First-principles data

Formula & Symmetry & System & Theory & Remark & Result \\
\hline
rhodium & Fm$\bar{3}$m & sheared along [1$\bar{1}$0] on (110), cell otherwise free to relax & r2SCAN & run without spin, though a magnetic state lies lower at the highest stress & energy increase ΔE relative to the unsheared crystal at 1.4% shear strain 1.1 meV/atom; energy increase ΔE relative to the unsheared crystal at 3.5% shear strain 6.6 meV/atom; energy increase ΔE relative to the unsheared crystal at 7% shear strain 26.0 meV/atom; energy increase ΔE relative to the unsheared crystal at 10.5% shear strain 57.3 meV/atom; energy increase ΔE relative to the unsheared crystal at 14% shear strain 99.3 meV/atom \\
reconstructed, F-bearing fluorinated monoclinic HfO$_{2}$($\bar{1}$11) surface with 3.1 HF adsorbed per nm² & - & removal of one surface atom as HfF4(g), 1.31 nm² surface cell & RPBE//r2SCAN+rVV10 & not checked against measurements; a rebuilt layer, which a real surface needn't reach; an upper bound & energy of removal at the most favourable site found, using surface ligands where any are needed 0.78 eV \\
a shorted capacitor of polar (Pca21) Hf0.5Zr0.5O2 (001) between RuAl(110) electrodes & - & 8 cation planes thick, ordered alloy, CsCl-type RuAl strained to fit the film, abrupt single-domain model, polarization counted from cubic fluorite, with 1/2 O removed and 1/2 N added for each outermost cation at its top interface, polarized toward the top interface & PBEsol on r2SCAN+rVV10 geometries & not checked against measurements & ΔΦ$_{Bn}$ (top interface, vs. stoichiometric interface) -0.02 eV \\
otherwise bare AlSb(110) & - & reaction H* → H(g) (desorption of a radical) at a surface Al atom, nothing adsorbed on one neighboring Sb, simulation cell of 1.61 nm² & r2SCAN+rVV10 & - & pre-cleavage Al-H bond length 1.59 angstrom \\
amorphous InGaZnO4 (cooled at 3 K/ps) & - & O atom (bonded to 2 In and 2 Ga; to 2 In and 1 Ga without the defect; 2.99 Å from the defect) at an O vacancy holding one H (charge -1; as H on metal; the missing O was bonded to 2 In and 2 Zn; nearest metals In at 1.7 Å, Zn at 1.9 Å, In at 2.1 Å, Zn at 2.4 Å and Ga at 3.4 Å) & r2SCAN & such values missed their lab check; a learned potential made the glass; it may ionize in a larger cell; metals trap two of the electrons, and in HSE06 such forms are almost never as stable as charge +1 & C_Q (e²qQ/h) of ¹⁷O -3.57 MHz; asymmetry parameter of the nuclear quadrupole interaction 0.43 \\
amorphous-phase Ga$_{2}$O$_{3}$ & - & Ga atom (neighbours O at 1.90, 2.01, 2.01, 2.05 and 2.18 Å; H at 1.73 Å; nearest metal Ga at 2.96 Å; 1.73 Å from the defect) at an O vacancy with one H 3.4 Å away (charge 0; as H on metal; the missing O was bonded to 3 Ga; the metals nearest to the vacant site are Ga at 2.2 Å, Ga at 2.4 Å, Ga at 2.6 Å, Ga at 3.1 Å and Ga at 3.3 Å) & LAK on r2SCAN geometries & not checked against measurements; a learned potential made the glass; the isotropic part lacks core polarization; this form is never the stable one in HSE06 & A$_{iso}$(⁶⁹Ga) 38.0 MHz; smallest-magnitude ⁶⁹Ga A-tensor principal value 35.5 MHz; ⁶⁹Ga HFC tensor principal value of intermediate magnitude 35.7 MHz; largest-magnitude principal component of the gallium-69 hyperfine interaction 42.9 MHz \\
gaseous La(NMe2)3 & - & name: tris(dimethylamido)lanthanum & PBE0-D3(BJ)//ωB97X-D3(BJ) & not checked against measurements & IP_vert 6.58 eV; adiabatic ionization energy 6.37 eV; vertical electron affinity EA_v 0.27 eV; EA_ad 0.42 eV; anion vertical detachment energy 0.52 eV \\
clean Cu(111) surface & - & C atom (bonded to 3 H and C; one of 2 alike) of intact adsorbed AlMe2(OiPr), adsorbate coverage of 0.67 per nm² & r2SCAN ΔSCF on r2SCAN+rVV10 geometries & its lab check passed, but had no case like this & BE(C 1s) relative to the Fermi edge with single-line experimental calibration 284.33 eV \\
cubic Y2O3 & Ia-3 & Al on Y's site next to Al on Y's site, charge -1, spin 1/2, on the Y site with 6 O at a mean 2.28 Å and the Y site with 6 O at a mean 2.28 Å, about C1 symmetry, nucleus: Al with 4 O at 1.81 to 1.89 Å, part of the defect, 6.27 Å from the atom with the most spin & DD-PBE0 on HSE06 geometries & the isotropic part lacks core polarization & isotropic component of the aluminum-27 hyperfine interaction 0.34 MHz; b(²⁷Al) = (A$_{∥}$ − A$_{iso}$)/2 0.05 MHz \\
a-InGaZnO (In:Ga:Zn = 10:1:1) & - & Ga atom (neighbours O at 1.92, 1.95, 1.99 and 2.00 Å; H at 1.63 Å; nearest metal In at 3.23 Å; 1.63 Å from the defect) at interstitial H (charge -1; as H on metal; nearest metals Ga at 1.6 Å, In at 2.9 Å, In at 3.1 Å, Zn at 3.2 Å and In at 3.3 Å) & r2SCAN & such values missed their lab check; a learned potential made the glass; the structure isn't a minimum in HSE06; usually not the lowest form at this charge & nuclear quadrupole coupling constant C_Q of ⁷¹Ga -20.7 MHz; asymmetry parameter of the nuclear quadrupole interaction 0.46 \\
vitreous HfSiO$_{4}$ & - & reaction Hf-O + H2S → Hf-SH + H-O of one molecule with one Hf-O bond, representative scissile bond of 2.02 Å, attacked Hf center 6-fold coordinated by O, departing O 3-fold by Hf, angled 113° and 147° from that bond & rev-vdW-DF2 on r2SCAN+rVV10 geometries & not checked against measurements; a learned potential made the glass; other bonds change too; the search is unsure in glasses with a metal; includes a lasting rearrangement of the glass & reactant complex energy with respect to the isolated molecule and the empty glass 0.55 eV \\
ZnTe (F-43m) with Al replacing 1.56% of the Zn atoms (2.8×10²⁰ cm⁻³) & - & periodic impurity array (q = 0), undoped r2SCAN+rVV10 latt. params., w/o SOC & TASK on r2SCAN geometries & not checked against measurements & doped-to-undoped band velocity ratio at the Fermi surface, corrected for supercell band folding 0.98; fraction of spectral weight remaining in the unfolded band at the Fermi surface (FS) 97 %; aluminum admixture in the band at the Fermi energy 2.1 %; projected weight of the undoped band on the atom to be replaced, at the Fermi surface 0.8 % \\
iridium monosilicide & Pnma & free-standing (001) nanofilm (thickness 3.14 nm), 40 atomic planes, Si termination top and bottom, bulk-truncated d$_{12}$(Si–Ir) = 0.89 Å, 300 K, I ∥ [010] & RPBE on rescaled r2SCAN geometries & not checked against measurements & G$_{ball}$/W (ΔE$_{F}$ = -0.2 eV) 22.0 G₀/nm; G$_{ball}$/W (ΔE$_{F}$ = -0.1 eV) 25.3 G₀/nm; G$_{ball}$/W (ΔE$_{F}$ = +0.1 eV) 25.6 G₀/nm; G$_{ball}$/W (ΔE$_{F}$ = +0.2 eV) 24.4 G₀/nm \\
NH-terminated TiN(111) (1 ML of NH on the sites of the next N layer) & - & surface N atom (bonded to 3 Ti, and to Al of the adsorbate; level with the adsorbate-free surface's top heavy atom) beside the adsorbed product of the step N-H* + AlCl3 → N-AlCl2* + HCl, adsorbate coverage of 1.08 per nm² & r2SCAN on r2SCAN+rVV10 geometries & an idealized termination; the product may have lower forms & N Bader charge (ground state) -1.75 e; atoms-in-molecules (AIM) charge on N with the core vacancy present and its charge counted -1.47 e \\
amorphous ternary oxide containing indium and zinc in a mole ratio of 2 to 1 & - & In atom (bonded to 5 O; 3.58 Å from the defect) at an O vacancy with one H 3.1 Å away (charge -1; as H on metal; the missing O was bonded to 3 In; the metals nearest to the vacant site are In at 1.5 Å, In at 2.1 Å, In at 2.4 Å, Zn at 2.4 Å and In at 3.6 Å) & r2SCAN & such values missed their lab check, which had only other elements; a learned potential made the glass; it may ionize in a larger cell; metals trap two of the electrons, and in HSE06 such forms are almost never as stable as charge +1; includes a lasting rearrangement of the glass & ¹¹⁵In quadrupolar coupling constant C_Q 318 MHz; asymmetry parameter of the nuclear quadrupole interaction 0.77 \\
O vacancy near the interface of amorphous Al$_{2}$O$_{3}$ on single-layer WSe$_{2}$ & - & z = 3.2 Å into a-Al$_{2}$O$_{3}$ (z = 0 at interface 1), bonding neighbors: 4 Al & HSE06+D3(BJ) & one site in one model; shallow levels aren't counted; includes a wider rearrangement of the stack; the defect moves or rebonds away from this site; a lower structure may be missing & charge state stable throughout the bandgap of single-layer WSe$_{2}$ 2 e \\